Computed values

With N12, we obtain for a Ge-on-Al substitution (GeAl) (4-fold site) in brownmillerite-type Al₂Ca₂O₅ (site fraction 1/8) a net μ_spin per cell of 1 μB and a maximum spin magnetic moment on a single atom of 0.228 μB.